First-principles data

DFT (PBEsol) gives SnGe in P3m1 (+1.5% biaxial strain in the (11-20) plane) (remark: without LO-TO splitting) a top optical phonon of 239 cm-1.

vdW-DF predicts that NbSnS4 in C2/m has a volume of 24.3 Å³/atom.

PET-OMat-S (machine-learned potential) predicts that TiAlSb in P4/nmm (remark: without LO-TO splitting) has a top optical phonon of 311 cm-1.

hybrid DFT (HSE06) predicts that RbNbS3 in Cmc2_1 has a calculated smallest direct gap of 0.702 eV.